DFT results

## gas-phase dissociative electron attachment e⁻ + GaMe2(nPr) → GaMe2 + nPr⁻
r²SCAN-D4//ωB97X-D3(BJ) results
remark: not checked against measurements
thermochemical reaction threshold ΔE(0 K): 3.00 eV

## Mo(110)/BCC Ta(110) coincidence interface doped with S, 1 solute per 0.63 nm², 9:8 surface unit cell match, twist angle 19.5°, Ta strain 1.1% and 1.1%
r2SCAN results
remark: this method missed its lab check; an idealized interface, with no sites tried inside the Ta; an atom of the conductor has entered the other material
Rice-Wang change in work of separation per solute atom, solute on the Ta fracture surface (negative if embrittling): -3.88 eV
ΔW_sep per unit area, solute staying with the Ta slab on separation: -0.98 J/m²